Computed values

## Na<sub>4</sub>CdU<sub>3</sub>N<sub>8</sub> (space group R-3m), Na<sub>Cd</sub> center, equilibrated with the crystal's decomposition phases
r2SCAN with HSE06 band edges results
ΔE<sub>f</sub>(q = 0) with the Fermi energy at the VBM: 0.56 eV

## TlFe2SnCl8 (space group P1)
r2SCAN+U+rVV10 results
magnetic moment per atom: 0.0 μB/atom

## La<sub>4</sub>CoSb (space group P2<sub>1</sub>/m), antimony-121 Mössbauer spectra
r2SCAN meta-GGA results
Sb isomer shift relative to InSb: 1.18 mm/s
e²qQ for Sb: 2.77 mm/s
principal EFG component V<sub>zz</sub> at the Sb site: -6.32 ×10²¹ V/m²
quadrupole asymmetry parameter for antimony: 0.03

## Tl2NpS2Cl2 (space group C2/m)
r2SCAN+rVV10 results
Np spin moment magnitude (with SOC): 2.72 μB

## CeCrOSe<sub>2</sub> (space group C2/m)
r2SCAN meta-GGA results
principal EFG component V<sub>zz</sub> at the O site: 3.09 ×10²¹ V/m²
quadrupole asymmetry parameter for oxygen: 0.10
magnitude of e²qQ/h at the O site: 1.91 MHz
maximum oxygen nuclear quadrupole resonance (NQR) frequency: 0.573 MHz

## CaAgAl<sub>6</sub> (space group P4/mmm)
r2SCAN meta-GGA results
interstitial electron count per f.u.: 0.57

## VMnCoIr (space group Pmmm), iridium-193 Mössbauer spectra
r2SCAN meta-GGA results
quadrupole splitting (QS) at the Ir site: 1.84 mm/s
principal EFG component V<sub>zz</sub> at the Ir site: 10.9 ×10²¹ V/m²
quadrupole asymmetry parameter for iridium: 0.76

## rhombohedral LaAlO3 (space group R-3c), N on O's site next to Si on Al's site
HSE06 hybrid DFT results
remark: N_O–Si_Al(+5) may not be converged
E(5+/4+) - E<sub>VBM</sub>: 0.21 eV
E<sub>CBM</sub> - E(5+/4+): 5.25 eV

## BaLa<sub>2</sub>Ru (space group R-3m)
r2SCAN meta-GGA results
cohesive energy (E<sub>coh</sub>): 4.20 eV per atom
DOS(E<sub>F</sub>): 0.61 per eV per atom
band-structure Sommerfeld coefficient γ<sub>band</sub>: 5.72 mJ/(mol K²)
volumetric mass density: 5.38 g/cm^3

## Ti<sub>4</sub>MnCo (space group P4/mmm)
r2SCAN meta-GGA results
interstitial electron count per f.u.: 0.27

## MgHgS<sub>2</sub> (space group Pmc2<sub>1</sub>)
r2SCAN meta-GGA results
rms displacement u<sub>rms</sub> of S along [100] at T = 298 K: 0.121 Å
u<sub>rms</sub>(S) along b at 298 K: 0.119 Å
root-mean-square displacement of sulfur along the c axis at 298 K: 0.120 Å

## Zr<sub>2</sub>AuO (space group Cmcm)
r2SCAN meta-GGA results
principal EFG component V<sub>zz</sub> at the Au site: 32.2 ×10²¹ V/m²
quadrupole asymmetry parameter for gold: 0.19
magnitude of e²qQ/h at the Au site: 426 MHz
maximum gold nuclear quadrupole resonance (NQR) frequency: 214 MHz